Simulation summary

## GaMg9Sn2 (space group P4/mmm), Zn_Sn center, 1 in every 8 substituted
DFT-PBEsol results
density of states within about 0.4 eV of the Fermi energy: 0.383 states/eV per atom

## Al2C2Ti3W (space group P3m1), Ag_Ti center (site 2 of 3), 1 in every 12 substituted
AM05 results
density of states within about 0.4 eV of the Fermi energy: 0.458 states/eV per atom

## AlAu2Mg3Y3 (space group P31m), Pb_Mg center, 1 in every 9 substituted
DFT-PBEsol results
density of states within about 0.4 eV of the Fermi energy: 0.539 states/eV per atom

## Al3Cu2Y (space group P6/mmm), Ca_Y center, 1 in every 6 substituted
DFT-HSE06 results
density of states within about 0.4 eV of the Fermi energy: 0.215 states/eV per atom

## C5MoTi4 (space group R-3m)
DFT-HSE06 results
density of states within about 0.4 eV of the Fermi energy: 0.182 states/eV per atom

## MgLaCu2Al (space group I-4m2), Ba substituting for La, 1 in 5
DFT-PBEsol results
density of states within about 0.4 eV of the Fermi energy: 0.724 states/eV per atom

## MgNi2P2 (space group I4/mmm), Co substituting for Ni, 1 in 10
HISS results
density of states within about 0.4 eV of the Fermi energy: 0.296 states/eV per atom

## Ag2SnSbTe4 (space group P2/m), neutral Sn vacancy, 32-atom cell
DFT-PBEsol results
density of states within about 0.4 eV of the Fermi energy: 0.428 states/eV per atom

## Fe4PdPt (space group F-43m)
DFT-PBEsol results
density of states within about 0.4 eV of the Fermi energy: 0.864 states/eV per atom
degree of spin polarisation around EF: -7.28 %
max. atomic spin moment ms: 2.289 μB

## C4Mo3NbTi4 (space group R3m), neutral V_C center (next to 2 Mo, 1 Nb and 3 Ti), 24-atom host supercell
r²SCAN+SOC results
density of states within about 0.4 eV of the Fermi energy: 0.714 states/eV per atom

## A15 triniobium germanide
HSE12s results
density of states within about 0.4 eV of the Fermi energy: 0.944 states/eV per atom

## α-ditantalum carbide
SCAN+rVV10 results
density of states within about 0.4 eV of the Fermi energy: 0.236 states/eV per atom

## AgPd10Zn (space group C2/m)
SG4 results
density of states within about 0.4 eV of the Fermi energy: 1.269 states/eV per atom
mixing enthalpy with respect to C2/m Pd5Zn and C2/m Pd5Ag: -3.096 meV per atom

## BPd2 (space group Pnnm)
DFT-PBEsol results
density of states within about 0.4 eV of the Fermi energy: 0.267 states/eV per atom

## Zr5Se4 (space group I4/m)
DFT-PBEsol results
density of states within about 0.4 eV of the Fermi energy: 0.645 states/eV per atom

## Au3BiIn2 (space group Cmcm)
DFT-HSE06 results
density of states within about 0.4 eV of the Fermi energy: 0.330 states/eV per atom

## AuPdSn4 (space group P4/mmm)
DFT-PBEsol results
density of states within about 0.4 eV of the Fermi energy: 0.439 states/eV per atom

## La9ScSn2 (space group P4/mmm)
r²SCAN+SOC results
density of states within about 0.4 eV of the Fermi energy: 1.279 states/eV per atom

## fcc titanium
MS2 results
density of states within about 0.4 eV of the Fermi energy: 1.581 states/eV per atom

## Ta2CrCo (space group P4/mmm)
SCAN+rVV10 results
density of states within about 0.4 eV of the Fermi energy: 0.813 states/eV per atom

## Ge7Sn5 (space group P3), In_Ge center (next to 4 Sn), 1 in every 21 substituted
DFT-r2SCAN results
density of states within about 0.4 eV of the Fermi energy: 0.120 states/eV per atom

## ScPt6Al (space group P4/mmm), Ag substituting for Pt (next to 4 Al and 8 Pt), 1 in 24
SOGGA results
density of states within about 0.4 eV of the Fermi energy: 0.518 states/eV per atom

## Ga2Rh2Sr (space group Cmme)
HSE12 results
density of states within about 0.4 eV of the Fermi energy: 0.292 states/eV per atom

## Cu7PdSr8 (space group P-6m2), widely separated impurity pair
DFT-HSE06 results
density of states within about 0.4 eV of the Fermi energy: 0.491 states/eV per atom

## Al3Ga8 (space group C2/m), neutral Ga_i center, 44-atom host supercell
DFT (LDA) results
density of states within about 0.4 eV of the Fermi energy: 0.392 states/eV per atom

## RuRhPt2Al4 (space group P4mm), Au substituting for Ru, 1 in 4
BEEF-vdW results
density of states within about 0.4 eV of the Fermi energy: 0.362 states/eV per atom

## CaMgY2 (space group P4mm), Cd_Ca center, 1 in every 8 substituted
r²SCAN+SOC results
density of states within about 0.4 eV of the Fermi energy: 1.198 states/eV per atom

## BiO2Sc2 (space group I4/mmm), As_Bi center, 1 in every 5 substituted
DFT-PBEsol results
density of states within about 0.4 eV of the Fermi energy: 0.138 states/eV per atom

## Pt2Si3 (space group P63/mmc), Rh substituting for Si (6-fold site), 1 in 18
DFT-HSE06 results
density of states within about 0.4 eV of the Fermi energy: 0.254 states/eV per atom

## Au12Cu3Zn (space group P4/mmm)
DFT-HSE06 results
remark: doubtful
density of states within about 0.4 eV of the Fermi energy: 0.272 states/eV per atom

## PtAu5Cu6 (space group Immm), neutral Cu vacancy (next to 6 Au, 4 Cu and 2 Pt), 36-atom cell
HISS results
density of states within about 0.4 eV of the Fermi energy: 0.183 states/eV per atom

## Co6MoNi3Ti2 (space group R3m)
vdW-DF-cx results
density of states within about 0.4 eV of the Fermi energy: 0.979 states/eV per atom